First-principles data

| compound | space group | case | method | result |
|---|---|---|---|---|
| Si | Fd-3m | Bi on Si's site at the perfect 60° dislocation, Burgers vector 1/2⟨110⟩, line along ⟨110⟩, glide plane (111), core structure: glide set, with a 5/7 ring and its core atoms paired along the line, one defect per 15.4 Å of line | r2SCAN | nearest-neighbor distance of Bi at the dislocation core, charge state +1 2.66 angstrom; Loewdin partial charge of the bismuth atom at the dislocation core, for overall defect charge +1 0.26 e; distance from the dislocation core center to the most stable site, q = +1 3.7 angstrom; excess Voronoi cell volume in the defect-free core at its preferred segregation site (charge state +1) 13.2 % |
| GaAs | F-43m | Bi on As's site at the Ga core of the 30° Shockley partial, Burgers vector 1/6⟨112⟩, line along ⟨110⟩, glide plane (111), core structure: glide set, with its core atoms paired along the line, one defect per 16.0 Å of line | r2SCAN | nearest-neighbor distance of Bi at the dislocation core, charge state 0 2.63 angstrom; Loewdin partial charge of the bismuth atom at the dislocation core, for overall defect charge 0 0.18 e; distance from the dislocation core center to the most stable site, q = 0 3.5 angstrom; excess Voronoi cell volume in the defect-free core at its preferred segregation site (charge state 0) 4.4 % |